Q: What does r2SCAN meta-GGA give for Sc5Ti4N7 (Cm, #8)?
A: The cell volume per atom is 11.8 Å^3/atom.

Task: estimate the r2SCAN+rVV10 result for BaBr2 (P-3m1, #164).
Answer: bulk modulus B0 13 GPa
In the lab, BaBr2 (Pnma) shows a bulk modulus of 38.6 GPa.

Task: estimate the a learned potential, on a structure that the potential relaxed and DFT didn't result for Mn6Fe7Ge5 (P-62m, #189).
Answer: MLIP-relaxed volume (no DFT relaxation) 13.03 Å^3/atom, E_f (MLIP energy and geometry, not DFT-relaxed) -0.073 eV/atom and ΔE_MLIP vs. competing phases (MLIP-relaxed, not DFT-relaxed) 62 meV/atom

Q: What does r2SCAN+rVV10 give for chalcopyrite CuInSe2?
A: The ρ is 5.77 g/cc, the decomposition energy ΔEd (compound minus competing phases) is -33 meV/atom, the cohesive energy is 3.58 eV/atom and the D(EF) is 0.00 per eV per atom.
As measured, it has a density of 5.77 g/cm³ (chalcopyrite) and a cohesive energy of 3.239 eV per atom (heat of atomization).

Task: estimate the r2SCAN meta-GGA result for Rb2GeW3O12 (P4_332, #212).
Answer: formation energy per atom -2.30 eV/atom

Q: What does r2SCAN meta-GGA give for Zr4Co7Sn4 (R3m, #160)?
A: The computed band gap Eg is 0.00 eV.

Task: estimate the HSE06 hybrid DFT result for PbCd2S3 (P-3m1, #164).
Answer: computed band gap Eg 1.30 eV

Q: What does r2SCAN+rVV10 give for Cu4GeS2F4 (P4/mnc)?
A: The computed band gap Eg is 0.47 eV.